Computed values

1. As2Cl2InTa (space group #6), -0.8% (001) biaxial strain: PBE+D3(BJ) total energy per atom referenced to zero strain 0.699 meV per atom, avg. in-plane stress (+ = tension) -0.471 GPa
2. MoSe4Te4W3 (space group #6), +1.2% shear, axes [001] and [010]: r2SCAN+rVV10 total energy per atom referenced to zero strain 0.154 meV per atom, tangential stress 0.166 GPa